Simulation summary

MS0 gives neutral antisite S on the Se sublattice (SSe) in a sheet of SnSSe (24-atom cell) an E<sub>vac</sub> − E<sub>CBM</sub> of 5.10 eV.
r2SCAN gives a (100) film of KNa2VSe4 (about 11 Å thick (on the ordered crystal's own axes)) an E<sub>vac</sub> − E<sub>CBM</sub> of 4.59 eV.
r2SCAN+D4 gives a (100) slab of InAl<sub>2</sub>P<sub>2</sub>As (#119) (4.0 Å film) an E<sub>vac</sub> − E<sub>CBM</sub> of 3.45 eV.
HSE06 predicts that a (11-20) slab of RaGaAs (radium gallium arsenide) (#156) (10.9 Å film) has an E<sub>vac</sub> − E<sub>CBM</sub> of 2.73 eV.
HSE06 gives a (001) slab of LiO (lithium oxide) (#62) (15.4 Å film) an E<sub>vac</sub> − E<sub>CBM</sub> of 0.99 eV.
TM predicts that a (110) slab of Sr<sub>2</sub>RuH<sub>6</sub> (strontium ruthenium hydride) (#225) (10.6 Å film) has an E<sub>vac</sub> − E<sub>CBM</sub> of 1.93 eV.
HISS gives a (010) slab of ordered Mg<sub>0.2</sub>Cd<sub>0.4</sub>Hg<sub>0.4</sub>Te (#44) (9.2 Å film) an E<sub>vac</sub> − E<sub>CBM</sub> of 3.80 eV.
optB88-vdW gives a (100) slab of ordered GaP<sub>0.2</sub>As<sub>0.4</sub>Sb<sub>0.4</sub> (#119) (4.1 Å film) an E<sub>vac</sub> − E<sub>CBM</sub> of 4.16 eV.